one Re atom on free-standing monolayer 1T-PtS2 with two S vacancies, one in each face and as close as they can be was studied in r2SCAN+rVV10 (remark: this method missed its lab check; may not be converged; the empty opening is metastable), where its energy relative to the free atom (at the transition state for passing through) equals -4.46 eV and its energy relative to bulk Re (at the transition state for passing through) equals 3.50 eV.
one C atom on suspended 1H-WS2 monolayer with a closest-spaced top–bottom pair of S vacancies was studied in r2SCAN+rVV10 (remark: r2SCAN+rVV10 missed the one such barrier measured; bonds of the sheet break open), where its energy relative to the free atom (at the transition state for passing through) equals -7.48 eV and its energy relative to an adatom on the pristine sheet (at the transition state for passing through) equals -5.73 eV.
Within rev-vdW-DF2 on r2SCAN+rVV10 geometries, one calcium atom on an unsupported 1H-WSe2 monolayer with two neighbouring columns of selenium removed (remark: the same calculation in r2SCAN+rVV10 missed its lab check; an electronic state is unsure; the highest hop lies on one face, not in the crossing) is found to have an energy relative to the free atom (at the transition state for passing through) of -1.22 eV and an energy relative to an adatom on the pristine sheet (at the transition state for passing through) of -0.57 eV.
one rhenium atom on free-standing monolayer 1H-MoSe2 with a vacancy of one molybdenum and all its six selenium neighbours was studied in RPBE on r2SCAN+rVV10 geometries (remark: the same calculation in r2SCAN+rVV10 missed its lab check; includes a lasting relaxation of the sheet; the empty opening is metastable), where its energy relative to the free atom (at the transition state for passing through) equals -6.37 eV and its energy relative to an adatom on the pristine sheet (at the transition state for passing through) equals -5.80 eV.
Within HSE06-D3(BJ) on r2SCAN+rVV10 geometries, an isolated H atom on free-standing pristine single-layer 1H-WS2 (remark: r2SCAN+rVV10 missed the one such barrier measured; bonds of the sheet break open; partly strain, at r2SCAN+rVV10's lattice constant) is found to have an energy relative to the free atom (at the transition state for passing through) of 0.63 eV and an energy relative to ½ H2 (at the transition state for passing through) of 2.89 eV.